Simulation summary

gas-phase reaction W(OH)3Br2 + H2O → W(OH)4Br + HBr; ωB97X-D3(BJ); distance between the W and Br atoms of the reacting bond in the first reactant 2.56 Å; W–Br Mayer bond order in the first reactant (reacting bond) 0.79; Hirshfeld stockholder charge of the first reactant's tungsten atom 0.69 e; length of the reacting H–O bond in the second reactant 0.96 Å; MBO(H–O) for the reacting bond in the second reactant 1.00